{"compound": "RbMo6Se7", "space_group": "R-3", "system": "(10-11) surface", "method": "r²SCAN", "remark": "on (10−11), O next to Mo, H to Se", "r2SCAN E_act for surface dissociation of H2O (gas-phase initial state) [eV]": 0.30, "energy barrier for H2O dissociation from the molecularly adsorbed state (r²SCAN) [eV]": 1.10, "r2SCAN saddle-point energy for H2O dissociation [eV]": 0.3, "E_ads(dissociated H2O, adjacent fragments, r2SCAN) [eV]": 0.26}
{"compound": "Zr4Cu3", "space_group": "I4/mmm", "system": "(001) surface", "method": "r²SCAN", "remark": "on the Zr side of (001), with the saddle 0.85 eV below the gas", "r2SCAN E_act for surface dissociation of H2O (gas-phase initial state) [eV]": 0.00}
{"compound": "BaInBi", "space_group": "Pnma", "system": "(101) surface", "method": "r²SCAN", "remark": "on (101), with the saddle 0.41 eV below the gas", "r2SCAN E_act for surface dissociation of H2O (gas-phase initial state) [eV]": 0.00}
{"compound": "G-phase Nb6Co16Ge7", "system": "(111) surface", "method": "r²SCAN", "remark": "on the NbCo side of (111), with the saddle 0.60 eV below the gas", "r2SCAN E_act for surface dissociation of H2O (gas-phase initial state) [eV]": 0.00}